First-principles data

| Formula | Symmetry | Case | Theory | Remark | Result |
|---|---|---|---|---|---|
| the gas-phase dissociation SiH2ClBr → SiH2Br + Cl | - | - | ωB97M-V//ωB97X-D3(BJ) | not checked against measurements | BDE at 0 K 4.72 eV |
| amorphous InGaZnO_x (In/Ga/Zn molar ratio 4/1/1) | - | Zn atom (bonded to 5 O; to 4 O without the defect; 2.66 Å from the defect) at interstitial H (charge -1; as a hydroxyl; nearest metals Ga at 2.3 Å, In at 2.4 Å, In at 2.6 Å, Zn at 2.7 Å and In at 2.7 Å) | HSE06 on r²SCAN geometries | such values missed their lab check; a learned potential made the glass; metals trap two of the electrons, and in HSE06 such forms are almost never as stable as charge +1 | ⁶⁷Zn quadrupolar coupling constant C_Q 30.7 MHz |
| α-Al₂O₃(0001), hydroxylated, 15.3 bridging OH groups/nm² | - | reaction O-MoCl4* + H2O → O-MoCl3(OH)* + HCl (co-reactant's ligand exchange; following O-H* + MoCl5 → O-MoCl4* + HCl; the grafted Mo is bonded to one O of the surface), A = 1.37 nm² per surface cell | r²SCAN+rVV10 | - | new Mo-O bond length in the product 1.92 Å |
| Hf₀.₅Zr₀.₅O₂ (polar orthorhombic Pca2₁) doped with In on 18.8% of the cation sublattice and charge-balanced by vacancies on 4.69% of O sites | - | σ = 0, Hf₁₃Zr₁₃In₆O₆₁ SQS (one configuration), homogeneous P reversal through P4_2/nmc | HSE06 on r²SCAN+rVV10 geometries | not checked against measurements; the polar phase is strongly distorted; a more distorted form of the stress-free polar phase is lower; the tetragonal structure is distorted; the reversed state isn't stable | barrier to the t-phase 23.5 meV per formula unit |
| interstitial H in a stack of amorphous Al2O3 between TiN(001) electrodes | - | 3.6 Å inside the electrode from interface 2, 8.6×10¹³ per cm² | DFT-r2SCAN | one site in one model; only its sign was checked against measurements | electron barrier shift (positive for an increase in effective work function) 0.02 eV |
| hydroxylated monoclinic ZrO2(-111), with 4.5 bridging OH per nm² | - | reaction [C2H3O2]* + Hf(NMe2)4 → NMe2* + [C2H3O2]Hf(NMe2)3* (Hf(NMe2)4 = tetrakis(dimethylamido)hafnium) at a full inhibitor layer of acetic acid (bound by AcOH + OH* → C2H3O2* + H2O; 4.5 per nm²), less one molecule per cell,, 1.33 nm² cell | HSE06-D3(BJ)//r²SCAN+rVV10 | not checked against measurements; an unconfirmed saddle | transition-state level, with the zero of energy at the separated reactants 0.08 eV; ETS − EIS, with the adsorbed state as initial state (IS) 1.15 eV |
| randomly deposited and annealed oxygen on BCC W(100) (surface density 8.1 atoms/nm²) | - | mean of 2 realizations, slab cross-section 161 Å² | LAK + Boltzmann transport | the same calculation in r2SCAN missed its lab check; the bare face reconstructs in this cell | diffuse scattering fraction 1 - p (0 for specular scattering) 0.821; dρ/d(1/t) per surface in the thick-film limit 18.82 μΩ cm nm |
| Ru(0001) with 1.0 Br per nm² on its terrace | - | etch step *RuBr + *Br → RuBr2(g) (the Ru is an adatom, and takes Br from the terrace), 1.01 nm² cell | rev-vdW-DF2//r²SCAN+rVV10 | not checked against measurements; a higher saddle may lie on the way; the open-shell product is less sure | largest cumulative energy rise from any state to a later one on the reaction and desorption pathway 5.54 eV |
| rutile TiO2 with 5 Hf for Ti in 8 formula units | - | one quasi-random cell, stress-free, space group Imm2, the ideal rutile cell's axes a ≤ b, single domain at 0 K and fixed strain | DFT (LDA) | the same calculation in r2SCAN+rVV10 missed its lab check; the cell is polar, so this may be a frozen ferroelectric's response; undoped rutile TiO2 comes out much too soft | minimum principal static relative permittivity 31.4; median eigenvalue of the static permittivity tensor εs 49.0; largest principal component of the total (electronic + ionic) static dielectric tensor 49.9 |
| one Ga atom on free-standing monolayer 1H-TaS2 with two S vacancies, one in each face and as close as they can be | - | - | rev-vdW-DF2 | not checked against measurements | energy barrier for passing through the monolayer from the landing site 1.21 eV |
| gaseous Al(vinyl)2⁻ | - | singlet, anion of: divinylaluminium | ωB97X-D3(BJ) | - | ZPE correction 2.215 eV |
| adsorbed atomic chlorine on (0001)-oriented Co bearing a complete hydrogen adlayer in fcc hollows | - | surface concentration 1.19E14 cm-2 | r²SCAN+rVV10 | - | slab deformation energy 0.93 eV; interaction energy of the deformed adsorbate and surface -3.49 eV; Ec^nl contribution to E_ads -0.19 eV; change in zero-point energy upon adsorption 0.03 eV; largest harmonic wavenumber of the adsorbed species 296 cm^-1 |
| reaction MoO(Cp)* → Mo(Cp)* + O* on Mo(111) | - | - | rev-vdW-DF2 | this method puts whole depositions too far uphill | reaction energy with each species adsorbed separately -0.27 eV |
| 180° domain wall on the (101̄0) plane in wurtzite BeO | - | m-plane IDB*, -4% basal-plane biaxial strain | HSE06 on r²SCAN+rVV10 geometries | not checked against measurements | domain wall formation energy (DWE) 245.5 mJ/m²; Peierls energy barrier for one-step translation of the whole domain wall 671.2 mJ/m² |
| gaseous ethane (C2H6) | - | C atom (bonded to 3 H and C; one of 2 alike), in the isolated-molecule limit | r²SCAN+rVV10 | - | interatomic distance between bonded C and H atoms 1.09 Å; C-C bond distance 1.52 Å |
| Sb_S in free-standing monolayer 2H-MoS₂ | - | - | DFT-HSE06 | a lower bound, as the guest's own compounds aren't counted; not checked against measurements | formation enthalpy of the neutral defect in the Mo-rich limit, with the Sb chemical potential set by solid Sb 1.05 eV; formation enthalpy of the neutral defect in the S-rich limit, with the Sb chemical potential set by solid Sb 2.51 eV |
| gaseous MeOCH2CH2OMe | - | name: 1,2-dimethoxyethane | ωB97X-D3(BJ) | - | Hirshfeld charge on each CH₃ group 0.10 e; q_Hirshfeld per O atom -0.18 e; Hirshfeld charge on each CH₂ group 0.08 e |
| ion-pair production in the gas phase (e + BiF₄ → BiF₃⁺ + F⁻ + e) | - | - | ωB97M-V//ωB97X-D3(BJ) | not checked against measurements | thermochemical threshold at 0 K 10.09 eV |
| Σ25 (534)[11-2] symmetric tilt grain boundary in fcc Rh | - | - | r²SCAN + Landauer transport | this method missed its lab check; may not be converged | ASR (area-specific resistance) 0.384 fΩ m²; average electron reflection coefficient 46.3 %; ballistic Landauer conductance per unit area 1.206 ×10¹⁵ S/m² |
| reaction Ti(NCO)₄(g) → Ti(NCO)₃(g) + NCO(g) | - | - | PBE0-D3(BJ)//ωB97X-D3(BJ) | not checked against measurements | BDE at 0 K 4.12 eV |
| AlN | P6₃mc | B4 structure, fully relaxed (pure) shear in the (112̄0)[0001] system | RPBE | - | true shear stress at a shear strain of 1.4% 1.54 GPa; true shear stress at a shear strain of 3.5% 3.86 GPa; true shear stress at a shear strain of 7% 7.68 GPa; true shear stress at a shear strain of 10.5% 11.4 GPa; true shear stress at a shear strain of 14% 15.0 GPa; true shear stress at a shear strain of 17.5% 18.3 GPa |
| near-interfacial V_O in an amorphous Al₂O₃/In₃GaZn₂O₈ bilayer, both layers amorphous | - | 4.2 Å deep in the a-Al₂O₃ layer measured from interface 2, bonded to 3 Al | DFT-HSE06 | one site in one model | net spin magnetic moment in charge state 0 0.00 μ_B; minimum Al–Al distance across the vacancy (q = 0) 2.79 Å |
| vacant O site in amorphous In–Ga–Zn oxide (In:Ga:Zn = 3:1:2) | - | EF at CBM, ½O₂ as reference state, 168-atom structure no. 6 | DD-PBE0 | a learned potential made the glass; not checked against measurements; corrected for the glass's own relaxation; a lower path may be missing | sum of the lowest formation energy and the long-range migration barrier, charge +2 3.74 eV |
| β-ZrF₄ (100) surface | - | reaction Zr* + 4 F* + SiCl4(g) → Zr vacancy + ZrF3Cl(g) + SiFCl3(g) at a top Zr atom (originally bonded to 6 F), surface area of 1.54 nm² per cell | r²SCAN+rVV10 | this method missed its lab check on which materials etch | total reaction energy per atom removed 3.10 eV |